Within GGA-PBEsol, SbGaO2S [P4mm] is found to have a bulk modulus B of 107 GPa.

Within vdW-DF2, rhombohedral perovskite lanthanum aluminum oxide (+1.5% [0001]/[11-20] shear strain) is found to have an orientationally averaged effective hole mass (harmonic average) of 1.562 m_0.

B3 beryllium selenide ((111) plane strained biaxially by -3%) was studied in r²SCAN, where its orientationally averaged effective hole mass (harmonic average) equals 0.362 m_0, its E_strained − E_unstrained equals 20.40 meV per atom and its half-trace of the in-plane stress tensor (compression negative) equals -6.582 GPa.

HgIn4P4Te [R3m] was studied in HSE, where its cell volume per atom equals 27.3 Å3/atom.

Within r²SCAN, the zinc germanide Zn3Ge [Immm] is found to have a 589 nm reflectivity of 75.90 %, a real part of the complex refractive index at 589 nm of 3.270, an imaginary part of the refractive index at 589 nm of 6.004, a real part of the complex refractive index at 193 nm of 0.353 and an imaginary part of the refractive index at 193 nm of 2.082.

Be2SnGeAs4 [I-4] was studied in r²SCAN, where its cell volume per atom equals 21.1 Å3/atom.

the zirconium vanadium telluride ZrV2Te4 [Cm] was studied in HSE, where its calculated minimum direct band gap equals 0.395 eV and its maximum local spin moment equals 2.551 μ_B.

intermetallic LaPdCuCd [R3m] (cell parameters taken from LaPdCuZn) was studied in r2SCAN+SOC, where its calculated E_gap equals 0.00 eV.